DFT results

## rhombohedral rubidium potassium lanthanum bromide (RbK2LaBr6) [R3]
MACE-MPA-0 (machine-learned potential) results
lowest optical phonon at the zone centre (negative if imaginary): 35.13 cm⁻¹

## γ′-Ni3Al [Pm-3m], +2% uniaxial strain along [001]
PET-OMat-S (machine-learned potential) results
lowest optical phonon at the zone centre (negative if imaginary): 201.1 cm⁻¹

## tetragonal mercury gallium sulfide (HgGaS2) [I4/mcm]
HSE06 hybrid DFT results
lowest optical phonon at the zone centre (negative if imaginary): -248.7 cm⁻¹

## tetragonal strontium gallium nitride (SrGaN) [P4/nmm], under uniaxial strain of -2% in the [100] direction
HSE06 hybrid DFT results
lowest optical phonon at the zone centre (negative if imaginary): 58.62 cm⁻¹